crystal  space group  system  functional  volume [Å³/atom]
Ce2GeBr2  P-3m1  -  rev-vdW-DF2  30.8
trigonal Pu$_{2}$O$_{2}$Se  P$\bar{3}$m1, no. 164  -  DFT (PBEsol)  17.4
tetragonal calcium dioxide  I4/mmm, no. 139  at 4 GPa  HSE06 hybrid DFT  11.6
AuMnO2  R-3m  -  PET-OMat-S (machine-learned potential)  13.2
Zr2HfS2Se4  P3m1  -  rev-vdW-DF2  24.1
monoclinic PbSeS  P2/m, no. 10  -  r2SCAN meta-GGA  29.9
rhombohedral In$_{2}$LaNaI$_{6}$  R3, no. 146  under uniaxial strain of -1.5% in the [0001] direction  PET-OMat-S (machine-learned potential)  46.6
cubic ReU$_{3}$O$_{12}$  Im$\bar{3}$m, no. 229  +1.5% (110) biaxial strain  PET-OMat-S (machine-learned potential)  17.4